Computed values

According to scalar-relativistic PBE0, the Si–K pair (neutral atoms, isolated) (lowest potential curve found, separated-atom asymptote set to zero) (remark: not checked against measurements) has an energy relative to the separated atoms at R = 0.45 Å of 883.8 eV, an energy relative to the separated atoms at R = 0.5 Å of 657.1 eV, an energy relative to the separated atoms at R = 0.6 Å of 391.8 eV, an energy relative to the separated atoms at R = 0.7 Å of 254.2 eV, an energy relative to the separated atoms at R = 0.8 Å of 175.0 eV and an energy relative to the separated atoms at R = 0.9 Å of 121.7 eV.
According to scalar-relativistic PBE0, an isolated pair of neutral B and Ga atoms (lowest electronic state found, relative to the separate atoms) (remark: not checked against measurements) has an energy relative to the separated atoms at R = 0.1 Å of 10847.3 eV, an energy relative to the separated atoms at R = 0.125 Å of 7527.7 eV, an energy relative to the separated atoms at R = 0.15 Å of 5448.5 eV, an energy relative to the separated atoms at R = 0.2 Å of 3090.8 eV, an energy relative to the separated atoms at R = 0.25 Å of 1906.8 eV and an energy relative to the separated atoms at R = 0.3 Å of 1263.4 eV.
At the scalar-relativistic ωB97M-V level, the H–W pair (neutral atoms, isolated) (lowest potential curve found, separated-atom asymptote set to zero) (remark: not checked against measurements; lacks spin-orbit coupling, which matters here) shows an energy relative to the separated atoms at R = 1 Å of 7.799 eV, an energy relative to the separated atoms at R = 1.1 Å of 3.688 eV, an energy relative to the separated atoms at R = 1.2 Å of 0.940 eV, an energy relative to the separated atoms at R = 1.3 Å of -0.820 eV and an energy relative to the separated atoms at R = 1.4 Å of -1.909 eV.
According to scalar-relativistic PBE0, the Al–Ag pair (neutral atoms, isolated) (lowest potential curve found, separated-atom asymptote set to zero) (remark: not checked against measurements) has an energy relative to the separated atoms at R = 1.1 Å of 63.01 eV, an energy relative to the separated atoms at R = 1.2 Å of 39.65 eV, an energy relative to the separated atoms at R = 1.3 Å of 25.20 eV, an energy relative to the separated atoms at R = 1.4 Å of 16.02 eV, an energy relative to the separated atoms at R = 1.5 Å of 9.958 eV and an energy relative to the separated atoms at R = 1.6 Å of 5.944 eV.
According to scalar-relativistic ωB97M-V, an isolated pair of neutral B and Xe atoms (lowest electronic state found, relative to the separate atoms) (remark: not checked against measurements) has an energy relative to the separated atoms at R = 0.15 Å of 8900.3 eV, an energy relative to the separated atoms at R = 0.2 Å of 5203.1 eV, an energy relative to the separated atoms at R = 0.25 Å of 3249.1 eV, an energy relative to the separated atoms at R = 0.3 Å of 2146.1 eV, an energy relative to the separated atoms at R = 0.35 Å of 1496.2 eV and an energy relative to the separated atoms at R = 0.4 Å of 1088.7 eV.
According to scalar-relativistic Hartree-Fock, the Co–Lu pair (neutral atoms, isolated) (lowest potential curve found, separated-atom asymptote set to zero) (remark: not checked against measurements) has an energy relative to the separated atoms at R = 0.3 Å of 10468.7 eV, an energy relative to the separated atoms at R = 0.35 Å of 6928.8 eV, an energy relative to the separated atoms at R = 0.4 Å of 4665.0 eV, an energy relative to the separated atoms at R = 0.45 Å of 3227.3 eV, an energy relative to the separated atoms at R = 0.5 Å of 2297.8 eV and an energy relative to the separated atoms at R = 0.6 Å of 1230.7 eV.
At the scalar-relativistic CCSD(T) level, the K–Ti pair (neutral atoms, isolated) (lowest potential curve found, separated-atom asymptote set to zero) (remark: not checked against measurements; less sure, as one determinant describes the pair poorly) shows an energy relative to the separated atoms at R = 0.5 Å of 890.9 eV, an energy relative to the separated atoms at R = 2 Å of 2.454 eV, an energy relative to the separated atoms at R = 2.2 Å of 1.379 eV, an energy relative to the separated atoms at R = 2.4 Å of 0.776 eV, an energy relative to the separated atoms at R = 2.6 Å of 0.395 eV and an energy relative to the separated atoms at R = 2.8 Å of 0.158 eV.
According to scalar-relativistic CCSD(T), an isolated pair of neutral H and Ne atoms (lowest electronic state found, relative to the separate atoms) (remark: not checked against measurements) has an energy relative to the separated atoms at R = 0.05 Å of 2137.5 eV, an energy relative to the separated atoms at R = 0.07 Å of 1381.4 eV, an energy relative to the separated atoms at R = 0.1 Å of 843.0 eV, an energy relative to the separated atoms at R = 0.125 Å of 604.0 eV, an energy relative to the separated atoms at R = 0.15 Å of 450.3 eV and an energy relative to the separated atoms at R = 0.2 Å of 268.1 eV.
According to scalar-relativistic r2SCAN, an isolated pair of neutral Ar and Mn atoms (lowest electronic state found, relative to the separate atoms) (remark: not checked against measurements) has an energy relative to the separated atoms at R = 1.8 Å of 3.658 eV, an energy relative to the separated atoms at R = 2 Å of 1.896 eV, an energy relative to the separated atoms at R = 2.2 Å of 1.080 eV, an energy relative to the separated atoms at R = 2.4 Å of 0.667 eV, an energy relative to the separated atoms at R = 2.6 Å of 0.432 eV and an energy relative to the separated atoms at R = 2.8 Å of 0.283 eV.
At the scalar-relativistic Hartree-Fock level, the N–Ta pair (neutral atoms, isolated) (lowest potential curve found, separated-atom asymptote set to zero) (remark: not checked against measurements) shows an energy relative to the separated atoms at R = 0.5 Å of 764.5 eV, an energy relative to the separated atoms at R = 0.6 Å of 422.9 eV and an energy relative to the separated atoms at R = 0.7 Å of 238.7 eV.
According to scalar-relativistic MP2, the He–Zr pair (neutral atoms, isolated) (lowest potential curve found, separated-atom asymptote set to zero) (remark: not checked against measurements) has an energy relative to the separated atoms at R = 2.2 Å of 0.439 eV and an energy relative to the separated atoms at R = 2.4 Å of 0.364 eV.
At the scalar-relativistic ωB97M-V level, an isolated pair of neutral Mg and P atoms (lowest electronic state found, relative to the separate atoms) (remark: not checked against measurements) shows an energy relative to the separated atoms at R = 0.125 Å of 9281.0 eV, an energy relative to the separated atoms at R = 0.15 Å of 6841.7 eV, an energy relative to the separated atoms at R = 0.2 Å of 4028.1 eV, an energy relative to the separated atoms at R = 0.25 Å of 2534.5 eV, an energy relative to the separated atoms at R = 0.3 Å of 1687.7 eV and an energy relative to the separated atoms at R = 0.35 Å of 1185.2 eV.